Computed values

| Formula | System | Method | Remark | Result |
|---|---|---|---|---|
| Ge(100) 2×1 with both atoms of every dimer bearing one I | etch step (*Ge)2(*GeI)GeI + Br(g) → (*Ge)2GeIBr + *GeI• (Br• breaking the Ge-Ge dimer bond), cell area 1.28 nm² | RPBE//r²SCAN+rVV10 | r2SCAN+rVV10 missed its lab check on barriers; its electronic state is in doubt; semilocal DFT tends to lower or remove radicals' barriers; the etchant has already bound at the start; the saddle may be that of another motion | activation barrier from an intermediate 0.47 eV |
| non-crystalline SiO2 with 4.1 F atoms per square nanometre | ligand transfer F* + Ga(CH3)3 → CH3* + GaF(CH3)2, which hands CH3 to a top Si atom (originally bonded to 3 O and 1 F), cell area 1.45 nm² | ωB97M-V//r²SCAN+rVV10 | r2SCAN+rVV10 missed its lab check on barriers; one patch of a glass that a learned potential made; the surface is metastable, as it has a lower form | E(TS) − E(adsorbed state) 1.40 eV; transition-state energy relative to the separated reactants 0.77 eV; reverse activation energy from the adsorbed products 1.29 eV; overall energy barrier, desorption included (largest energy rise from any state to any later state) 1.40 eV |